First-principles data

Crystal; Space group; System; Theory; Remark; Result
H-covered Si(001)-2×1 with unrebonded SB steps; -; reaction SiCl2(g) + H* → SiHCl2* (insertion in a surface bond) at a surface Si atom at a step's edge, 4.73 nm² cell; r²SCAN+rVV10; -; "Si-Si distance at the transition state (a bond that the reaction forms) 2.37 Å; Si-H distance at the transition state (a bond that the reaction forms) 1.65 Å; Si-H distance at the transition state (a bond that the reaction breaks) 1.75 Å; lower bound on the transition state's imaginary frequency 217 cm-1"
TiCl4 on clean Ti(0001); -; coverage 0.84 per nm², reacted: split into TiCl3 (on Ti) and Cl (on Ti), 1 Ti-Cl bond opened; rev-vdW-DF2; "the same calculation in r2SCAN+rVV10 missed its lab check; the program warned about an electronic state; other products may be lower"; reactive adsorption energy from the gas (negative if exothermic) -5.54 eV
the reaction TiNI* → TiN* + I* on N/Ti-terminated TiN(100); -; -; optB88-vdW//rev-vdW-DF2; this method puts whole depositions too far uphill; reaction energy (each species adsorbed separately) 0.94 eV
a-InGaZnO4; -; "Zn atom (bonded to 5 O; 2.81 Å from the defect) at an O vacancy holding one H (charge -1; as H on metal; the missing O was bonded to 3 In and 1 Zn; nearest metals Zn at 1.7 Å, In at 2.0 Å, In at 2.3 Å, In at 2.3 Å and Zn at 3.0 Å)"; r2SCAN; "such values missed their lab check; a learned potential made the glass; it may ionize in a larger cell; metals trap two of the electrons, and in HSE06 such forms are almost never as stable as charge +1"; "quadrupole coupling C_Q of ⁶⁷Zn 25.0 MHz; field-gradient asymmetry η 0.40"
amorphous 1:2:1 indium-gallium-zinc oxide; -; O atom (bonded to 1 In, 2 Ga and 1 Zn at 1.83 to 2.30 Å), quenched sample no. 1, free of defects; LAK on r²SCAN geometries; "such values missed their lab check; a learned potential made the glass"; quadrupole coupling C_Q of ¹⁷O 2.13 MHz
MoN; Pnma; interstitial nickel diffusion, b < c < a; r2SCAN; -; "Bader charge of Ni (at the transition state) 0.00 e; magnetic moment of Ni (at the transition state) 0.0 μB; relaxation volume (at the transition state) 17.5 Å³; shortest Ni-N distance (at the transition state) 1.68 Å; shortest Ni-Mo distance (at the transition state) 2.15 Å"
reaction AlCpCl* → Al(Cp)* + Cl* on Al/Co-terminated CoAl(110); -; -; optB88-vdW//rev-vdW-DF2; this method puts whole depositions too far uphill; reaction energy (each species adsorbed separately) 0.22 eV
H2O2* dissociation to 2 OH* on Mo(110); -; -; r²SCAN+rVV10//rev-vdW-DF2; "the same calculation in rev-vdW-DF2 missed its lab check; no saddle, as the path falls straight to the products; a reactant or product has no intact minimum"; energy of the proposed path's top relative to the gas-phase reactant -2.03 eV
Ru; P63/mmc; [0001] step on the (10-10) surface, single-height step modelled by the stepped (4-1-30) surface without reconstruction, terraces 9.4 Å across ending in two closely spaced planes, edge termination ranked second in stability by PBEsol, whose most undercoordinated atom is 5-coordinate Ru; PBEsol; the same calculation in r2SCAN+rVV10 missed its lab check; "step formation energy per period 1151 meV; step formation energy per length 271.7 meV/Å"
gas-phase dissociation GaMe2(vinyl) → GaMe(vinyl) + CH3; -; -; B2GP-PLYP-D3(BJ)//ωB97X-D3(BJ); not checked against measurements; bond dissociation energy at 0 K 3.21 eV
tetragonal (P42/nmc) ZrO2 with La on 6.25% of the cation sites and W on 3.12% of the cation sites; -; stress-free, one quasi-random Zr29La2WO64 cell; HSE06; not checked against measurements; computed band gap (counting any defect levels) 4.63 eV
Ir adatom (single) on Ir(111), top layer Ir_3Ni in composition; -; -; PBEsol; the added element's arrangement is assumed; "distance to the nearest Ir atom (at the easiest hop's saddle) 2.38 Å; height above the clean surface's outermost atom (at the easiest hop's saddle) 1.87 Å; Bader charge (at the easiest hop's saddle) -0.12 e; magnitude of its Hirshfeld spin moment (at the easiest hop's saddle) 0.26 μB"